First-principles data

compound & symmetry & case & functional & distance from the Ru atom to its nearest neighbour, P (charge +2) [Å] & distance from the Ru atom to its nearest neighbour, Al (charge +1) [Å] & distance from the Ru atom to its nearest neighbour, Al (charge 0) [Å] & distance from the Ru atom to its nearest neighbour, P (charge -1) [Å] & distance from the Ru atom to its nearest neighbour, P (charge -2) [Å] \\
\hline
InAlP2 & P-4m2 & interstitial Ru & HSE06 & 2.54 & 2.52 & 2.46 & 2.37 & 2.47 \\